DFT results

r2SCAN meta-GGA run on NaNd3GeS7 in P63 finished: strongest IR peak position = 234 cm-1, band strength A of the most intense IR absorption = 1718 km/mol, total intensity of the IR-active modes = 5062 km/mol, wavenumber of the highest-lying longitudinal polar phonon = 436 cm-1
r2SCAN meta-GGA run on LaNb7O19 in P321 finished: strongest IR peak position = 151 cm-1, band strength A of the most intense IR absorption = 4646 km/mol, total intensity of the IR-active modes = 58650 km/mol, wavenumber of the highest-lying longitudinal polar phonon = 976 cm-1
r2SCAN+U and HSE06 run on olivine-type CaCoGeO4 finished: strongest IR peak position = 348 cm-1, band strength A of the most intense IR absorption = 649 km/mol, total intensity of the IR-active modes = 3651 km/mol, wavenumber of the highest-lying longitudinal polar phonon = 813 cm-1
r2SCAN meta-GGA run on Lu3ScO6 in R-3 finished: strongest IR peak position = 344 cm-1, band strength A of the most intense IR absorption = 2624 km/mol, total intensity of the IR-active modes = 8233 km/mol, wavenumber of the highest-lying longitudinal polar phonon = 654 cm-1
r2SCAN meta-GGA run on SrAl4O7 in Pmn21 finished: strongest IR peak position = 873 cm-1, band strength A of the most intense IR absorption = 1174 km/mol, total intensity of the IR-active modes = 7249 km/mol, wavenumber of the highest-lying longitudinal polar phonon = 978 cm-1
r2SCAN meta-GGA run on SrP8N14 in Cmcm finished: strongest IR peak position = 1087 cm-1, band strength A of the most intense IR absorption = 3982 km/mol, total intensity of the IR-active modes = 32510 km/mol, wavenumber of the highest-lying longitudinal polar phonon = 1579 cm-1
r2SCAN+U and HSE06 run on LiVO2 in C2/m finished: strongest IR peak position = 428 cm-1, band strength A of the most intense IR absorption = 1160 km/mol, total intensity of the IR-active modes = 2979 km/mol, wavenumber of the highest-lying longitudinal polar phonon = 718 cm-1
r2SCAN meta-GGA run on ZrF4 in C2/c finished: strongest IR peak position = 480 cm-1, band strength A of the most intense IR absorption = 410 km/mol, total intensity of the IR-active modes = 2665 km/mol, wavenumber of the highest-lying longitudinal polar phonon = 690 cm-1
r2SCAN+rVV10 and r2SCAN run on CdCN3H6I3 in Cc finished: strongest IR peak position = 1682 cm-1, band strength A of the most intense IR absorption = 878 km/mol, total intensity of the IR-active modes = 7545 km/mol, wavenumber of the highest-lying longitudinal polar phonon = 3642 cm-1
r2SCAN meta-GGA run on Ag3SbS4 in Pmn21 finished: strongest IR peak position = 335 cm-1, band strength A of the most intense IR absorption = 359 km/mol, total intensity of the IR-active modes = 1484 km/mol, wavenumber of the highest-lying longitudinal polar phonon = 364 cm-1
r2SCAN meta-GGA run on Zr2O(AsO4)2 in C2/m finished: strongest IR peak position = 821 cm-1, band strength A of the most intense IR absorption = 1667 km/mol, total intensity of the IR-active modes = 13250 km/mol, wavenumber of the highest-lying longitudinal polar phonon = 1018 cm-1
r2SCAN meta-GGA run on SrAl2O4 in C2 finished: strongest IR peak position = 658 cm-1, band strength A of the most intense IR absorption = 387 km/mol, total intensity of the IR-active modes = 4178 km/mol, wavenumber of the highest-lying longitudinal polar phonon = 946 cm-1
r2SCAN+rVV10 and r2SCAN run on In2GaAlTe4 in C2 finished: strongest IR peak position = 316 cm-1, band strength A of the most intense IR absorption = 621 km/mol, total intensity of the IR-active modes = 2235 km/mol, wavenumber of the highest-lying longitudinal polar phonon = 326 cm-1
r2SCAN meta-GGA run on α-cristobalite SiO2 in P41212 finished: strongest IR peak position = 1085 cm-1, band strength A of the most intense IR absorption = 1205 km/mol, total intensity of the IR-active modes = 2444 km/mol, wavenumber of the highest-lying longitudinal polar phonon = 1246 cm-1
r2SCAN meta-GGA run on Rb2Ti6O13 in C2/m finished: strongest IR peak position = 410 cm-1, band strength A of the most intense IR absorption = 6254 km/mol, total intensity of the IR-active modes = 37558 km/mol, wavenumber of the highest-lying longitudinal polar phonon = 934 cm-1
r2SCAN+rVV10 and r2SCAN run on VO(PO4) in C2/m finished: strongest IR peak position = 982 cm-1, band strength A of the most intense IR absorption = 2525 km/mol, total intensity of the IR-active modes = 9452 km/mol, wavenumber of the highest-lying longitudinal polar phonon = 1191 cm-1
r2SCAN meta-GGA run on Sr7H12Cl2 in P-6 finished: strongest IR peak position = 717 cm-1, band strength A of the most intense IR absorption = 8755 km/mol, total intensity of the IR-active modes = 35067 km/mol, wavenumber of the highest-lying longitudinal polar phonon = 1080 cm-1
r2SCAN meta-GGA run on BaU2O7 in I41/amd finished: strongest IR peak position = 397 cm-1, band strength A of the most intense IR absorption = 3454 km/mol, total intensity of the IR-active modes = 8651 km/mol, wavenumber of the highest-lying longitudinal polar phonon = 812 cm-1
r2SCAN meta-GGA run on ZnBeSe2 in Pmc21 finished: strongest IR peak position = 416 cm-1, band strength A of the most intense IR absorption = 401 km/mol, total intensity of the IR-active modes = 1356 km/mol, wavenumber of the highest-lying longitudinal polar phonon = 547 cm-1
r2SCAN+rVV10 and HSE06 run on CuBr2 in C2/m finished: strongest IR peak position = 225 cm-1, band strength A of the most intense IR absorption = 107 km/mol, total intensity of the IR-active modes = 165 km/mol, wavenumber of the highest-lying longitudinal polar phonon = 249 cm-1
r2SCAN+rVV10 and r2SCAN run on Ba3As14 in P21/c finished: strongest IR peak position = 146 cm-1, band strength A of the most intense IR absorption = 194 km/mol, total intensity of the IR-active modes = 1131 km/mol, wavenumber of the highest-lying longitudinal polar phonon = 264 cm-1
r2SCAN+U run on InMoO4 in P-3m1 finished: strongest IR peak position = 831 cm-1, band strength A of the most intense IR absorption = 3069 km/mol, total intensity of the IR-active modes = 4486 km/mol, wavenumber of the highest-lying longitudinal polar phonon = 971 cm-1
r2SCAN+U and HSE06 run on Na2NiGaF7 in Imma finished: strongest IR peak position = 528 cm-1, band strength A of the most intense IR absorption = 340 km/mol, total intensity of the IR-active modes = 2197 km/mol, wavenumber of the highest-lying longitudinal polar phonon = 610 cm-1
r2SCAN meta-GGA run on CoSi3P3 in P21 finished: strongest IR peak position = 471 cm-1, band strength A of the most intense IR absorption = 256 km/mol, total intensity of the IR-active modes = 2744 km/mol, wavenumber of the highest-lying longitudinal polar phonon = 521 cm-1
r2SCAN meta-GGA run on Ca2(CN2)F2 in P-3m1 finished: strongest IR peak position = 2151 cm-1, band strength A of the most intense IR absorption = 1679 km/mol, total intensity of the IR-active modes = 3636 km/mol, wavenumber of the highest-lying longitudinal polar phonon = 2217 cm-1
r2SCAN meta-GGA run on Ba3Te4O11 in P-1 finished: strongest IR peak position = 548 cm-1, band strength A of the most intense IR absorption = 1576 km/mol, total intensity of the IR-active modes = 10932 km/mol, wavenumber of the highest-lying longitudinal polar phonon = 790 cm-1
r2SCAN meta-GGA run on Sr2LaSbO6 in P21/c finished: strongest IR peak position = 352 cm-1, band strength A of the most intense IR absorption = 961 km/mol, total intensity of the IR-active modes = 8014 km/mol, wavenumber of the highest-lying longitudinal polar phonon = 680 cm-1
r2SCAN and HSE06 run on Nd3MnGaS7 in P63 finished: strongest IR peak position = 201 cm-1, band strength A of the most intense IR absorption = 1366 km/mol, total intensity of the IR-active modes = 5763 km/mol, wavenumber of the highest-lying longitudinal polar phonon = 396 cm-1
r2SCAN+U and HSE06 run on BaLaNiNbO6 in P1 finished: strongest IR peak position = 322 cm-1, band strength A of the most intense IR absorption = 1599 km/mol, total intensity of the IR-active modes = 10971 km/mol, wavenumber of the highest-lying longitudinal polar phonon = 762 cm-1
r2SCAN+U and HSE06 run on ZnCr2O4 in Fd-3m finished: strongest IR peak position = 488 cm-1, band strength A of the most intense IR absorption = 3195 km/mol, total intensity of the IR-active modes = 4425 km/mol, wavenumber of the highest-lying longitudinal polar phonon = 716 cm-1
r2SCAN+rVV10 and r2SCAN run on Na2Pt(OH)6 in P-3 finished: strongest IR peak position = 3538 cm-1, band strength A of the most intense IR absorption = 4455 km/mol, total intensity of the IR-active modes = 8834 km/mol, wavenumber of the highest-lying longitudinal polar phonon = 3611 cm-1
r2SCAN+rVV10 and r2SCAN run on YAgTe2 in P-421m finished: strongest IR peak position = 165 cm-1, band strength A of the most intense IR absorption = 344 km/mol, total intensity of the IR-active modes = 989 km/mol, wavenumber of the highest-lying longitudinal polar phonon = 197 cm-1